Calculated properties

At the r2SCAN+rVV10 level, CuZn(110) on Zr-terminated calcium zirconate (010) (remark: this method failed a lab check: a work of adhesion's change between two substrates) shows a W_sep of 1.03 J/m², a work of adhesion (limited to the metal's work of cohesion) of 1.03 J/m² and a contact angle of 111 °.